First-principles data

PBEsol predicts that Mg2CdZnO4 (space group Cm, monoclinic) (+1% biaxial strain in the (001) plane, other dimensions held) has a static dielectric constant κ of 9.

r2SCAN gives LiAgAl2Se3Te (space group P1) a static dielectric constant κ of 8.

r2SCAN gives Bi5SbO8S (space group P1, triclinic) a static dielectric constant κ of 28.

r2SCAN predicts that Sc2ZnGeN4 (space group I-4, tetragonal) (+0.8% biaxial strain in the (110) plane) has a static dielectric constant κ of 12.